Computed values

DFT (LDA) predicts that TlGaCl₆ (space group C2, #5) has an electron effective mass m* of 0.60 m_e.
rev-vdW-DF2 predicts that Si3GeO8 (space group I-42m) has an electron effective mass m* of 0.50 m_e.